We ran r2SCAN with semicore states on an O atom (bonded to 1 In and 3 Zn at 1.93 to 2.09 Å) in InGaZnO₄ (amorphous, quench rate = 270 K/ps) (defect-free, quenched sample 7) (remark: such values missed their lab check; a learned potential made the glass) and found that its C_Q (e²qQ/h) of ¹⁷O is 2.77 MHz.